First-principles data

[HSE06 hybrid DFT] Cs2Hg3SiTe6 (#15): calculated least direct gap = 1.60 eV
[HSE06 hybrid DFT] Li2Ba3Zr(PO4)4 (#147): calculated least direct gap = 5.48 eV
[HSE06 hybrid DFT] ordered Cs0.75Rb1.25SeHI (#160): calculated least direct gap = 4.17 eV, calculated band gap with spin-orbit coupling = 4.00 eV
[HSE06 hybrid DFT] 9R-Si: calculated least direct gap = 2.05 eV [measured: Si (phase not stated): smallest direct gap 3.4 eV (4.2 K, at the Γ point)]